one-shot HSE06 on r²SCAN+rVV10 orbitals and geometries predicts that a free-standing (110) film of 6 cation layers cut from polar orthorhombic (Pca21) HfO2 (polar axis c, bare) (remark: not checked against measurements; the k-mesh can miss a band edge) has an electron affinity (from the bulk band edge, mean of both faces) of 0.73 eV.